## Ga2 V1 Zn1, film with its surfaces parallel to the (100) planes, approximately 9 Å thick, with Ti on the outermost V sites
hybrid DFT (HSE06) results
net magnetization: 0.38 μB per atom

## Li4Mg4BiAs3 in P-43m
GW (G0W0@r2SCAN) results
calculated electronic band gap: 1.46 eV

## U2N2Te in I4/mmm, (101) surface, 3.7 Å film
hybrid DFT (HSE06) results
net magnetization: 0.80 μB per atom

## Ag2PdO2 in C2/m, (110) surface, 5.6 Å film
r2SCAN+rVV10 results
EA: 5.20 eV

## C1 Ta1 Zr1(1 1 0) surface in C2/m, #12, 6.1 Å thin film
PET-MAD-S 1.6 (machine-learned potential) results
surface energy: 2.98 J/m^2

## Ag3 Ti2(1 1 0) surface in P4/nmm, #129, 9.4 Å thin film
DFT (r2SCAN) results
work function: 4.24 eV

## Mo, (001) film, about 8 Å thick, with Fe for the outermost Mo
HSE12s results
remark: doubtful
electronic density of states near the Fermi level (within about 0.2 eV): 0.633 states/eV per atom
spin polarization around the Fermi energy: -1.78 %

## Ga4 Sr1 Y1(1 0 0) surface in I-4m2, #119, 4.2 Å thin film
DFT (PBEsol) results
electronic density of states near the Fermi level (within about 0.2 eV): 0.666 states/eV per atom

## HfZr2NbN4 in R-3m
r2SCAN+SOC results
electronic density of states near the Fermi level (within about 0.4 eV): 0.341 states/eV per atom

## Cu2 Na2 S4 Zr1(0 1 0) surface in C2/m, #12, 3.7 Å thin film
DFT (r2SCAN) results
surface energy: 0.40 J/m^2

## Au1 Ga1 Zn2(1 1 0) surface in P4/mmm, #123, 7.4 Å thin film
DFT (PBEsol) results
work function: 4.49 eV

## platinous sulfide in P42/mmc, #131, point defect Sc_Pt, 1 out of 16
PET-MAD-S 1.6 (machine-learned potential) results
ΔE_sub: -3.13 eV

## Cd9 Ce1 Y2 in Immm, #71
DFT (r2SCAN) results
net magnetization: 0.09 μB per atom

## Ir2 Rh1(1 0 0) surface in I4/mmm, #139, 5.4 Å thin film
DFT-LDA results
work function: 4.87 eV

## Cu1 Ir4 in I4/m, #87, point defect Au_Cu, 1 out of 8
DFT (PBEsol) results
electronic density of states near the Fermi level (within about 0.4 eV): 0.938 states/eV per atom

## Cd1 Hg1 S4 Zn2 in P-42m, #111, point defect V_Cd (q = 0), 32 atoms/cell
DFT (r2SCAN) results
remark: doubtful: the moment doesn't fit the electron count, so bands are partly filled on this k-mesh
net μ_spin per cell: 1.195 μB
largest single-site spin moment (m_max): 0.140 μB

## Hg1 S3 Zn2 in R3, #146
DFT (PBEsol) results
calculated widest DOS gap near the Fermi level EF: 0.919 eV
calculated gap between the highest occupied and lowest unoccupied levels: 0.919 eV

## MgZrPtPd in F-43m, neutral Pt-on-Zr antisite, 32-atom cell, from the pure elements
hybrid DFT (HSE06) results
remark: doubtful: it includes the strain energy of another functional's geometry
formation energy E_f: 1.21 eV

## clinopyroxene NaScGe2O6(0 0 1) surface, 5.3 Å thin film
DFT-LDA results
valence band maximum below the vacuum level: 6.16 eV

## powellite (calcium molybdenum oxide)
DFT (r2SCAN) results
K0: 85 GPa
measured: bulk modulus 83 GPa

## Co6 Ge2 Si1 in P-62m, #189
PET-OMat-S (machine-learned potential) results
Voigt–Reuss–Hill shear modulus: 82.27 GPa
polycrystalline Young's modulus (Hill): 213.9 GPa
elastic modulus C11: 297.7 GPa
elastic modulus C12: 154.6 GPa
elastic modulus C13: 115.3 GPa
elastic modulus C33: 252.3 GPa

## Co2 Cu1 Ti3 in P-3m1, #164
DFT (r2SCAN) results
ΔEf: -0.30 eV per atom

## Nb14 Pt1 W1 in Cmmm, #65, point defect V_Nb (q = 0) (site 2 of 6), 32 atoms/cell
hybrid DFT (HSE06) results
electronic density of states near the Fermi level (within about 0.4 eV): 0.817 states/eV per atom

## Ag2 Bi2 Sr1(1 0 0) surface in P4/nmm, #129, 4.7 Å thin film
DFT (PBEsol) results
surface energy: 0.55 J/m^2

## Ba5Bi2O2 in P4/mmm, Sn substituting for Bi (12-fold site), 1 in 8
DFT (r2SCAN) results
remark: doubtful
net μ_spin per cell: 0.500 μB
largest single-site spin moment (m_max): 0.247 μB

## C14 ZrV2(10-10) surface, 13.4 Å thin film
DFT (r2SCAN) results
surface energy: 2.02 J/m^2

## N1 V2 Zn1 in P63/mmc, #194
PET-MAD-S 1.6 (machine-learned potential) results
elastic modulus C44: 104.2 GPa
polycrystalline Poisson's ratio ν (Hill average): 0.257
longitudinal acoustic velocity (polycrystalline average): 6.341 km/s
speed of sound (shear waves, polycrystal): 3.624 km/s
Debye characteristic temperature from elastic data: 531.1 K

## Ca2 Ge1 S4(0 0 1) surface in Fddd, #70, 11.3 Å thin film
hybrid DFT (HSE06) results
calculated direct band gap: 3.285 eV

## potassium metatantalate in Pm-3m, #221, point defect Na_K, 1 out of 8
DD-r2SCANH results
calculated widest DOS gap near the Fermi level EF: 4.212 eV
calculated gap between the highest occupied and lowest unoccupied levels: 4.212 eV
measured: undoped KTaO3 (perovskite, Pm-3m): band gap 3.5 eV

## Nb6FeAs2 in P-62m, (10-10) surface, 18.3 Å film
optB88-vdW results
remark: doubtful: it includes the strain energy of another functional's geometry
surface energy: 1.79 J/m^2

## Ni3 Pt1 Si4 in P21/m, #11, point defect Sn_Si (next to 6 Ni and 2 Si), 1 out of 16
vdW-DF-cx results
remark: doubtful: it includes the strain energy of another functional's geometry
ΔE_sub: 1.11 eV

## In4GaTe5 in Immm, (001) surface, 10.8 Å film
MACE-MPA-0 (machine-learned potential) results
surface energy: 0.21 J/m^2